Calculations on the reaction O-ZrCl3* + H2O → O-ZrCl2(OH)* + HCl (co-reactant's ligand exchange; following O-H* + ZrCl4 → O-ZrCl3* + HCl; the grafted Zr is bonded to one O and one OH of the surface) on α-cristobalite SiO2(101) with 4.9 single silanols per nm² (1.63 nm² cell) with ωB97M-V//r2SCAN+rVV10 (remark: r2SCAN+rVV10 missed its lab check on barriers) yield an activation barrier (from the adsorbed state) of 1.01 eV, a transition-state energy (relative to the separated reactants) of 0.02 eV, a reverse barrier (from the adsorbed products) of 0.03 eV and an overall barrier (largest rise from any state to a later one, desorption included) of 1.26 eV. With ωB97M-V//r2SCAN+rVV10, we obtain for the etch step (*Si)Ge(OH)3 → *Si(OH) + Ge(OH)2(g) (Ge(OH)2 leaving) on Si(111):H with one H per top Si (in-plane supercell area: 1.15 nm2) (remark: r2SCAN+rVV10 missed its lab check on barriers) an activation barrier of 1.12 eV and a reverse barrier (from the adsorbed products) of 1.20 eV. With optB88-vdW//r2SCAN+rVV10, we obtain for the reaction [C2H3O2]* + WCl5 → Cl* + [C2H3O2]WCl4* at a full inhibitor layer of acetic acid (bound by AcOH → C2H3O2* + ½ H2; 7.4 per nm²) on bare W(110) surface (1.48 nm² periodic slab model) (remark: not checked against measurements; from a constrained structure, not a true saddle; the adsorbed precursor is ionized, so this holds only at about one per cell) an activation barrier (from the adsorbed state) of 4.29 eV. Calculations on the etch step (*Si)SiF3 + HF(g) → *SiH + SiF4(g) (HF breaking the last Si-Si back bond; once the site has reacted with 2 HF) on Si0.5Ge0.5(100)-(2×1) with its dimer atoms each bearing one H (Si centre initially coordinated by F at 1.58, 1.59 and 1.59 Å and by Si at 2.33 Å, 1.22 nm² supercell) with RPBE//r2SCAN+rVV10 (remark: r2SCAN+rVV10 missed its lab check on barriers; one random arrangement of the alloy) yield an activation barrier (from the adsorbed state) of 1.63 eV, a transition-state energy (relative to the separated reactants) of 1.60 eV and a reverse barrier (from the adsorbed products) of 3.25 eV.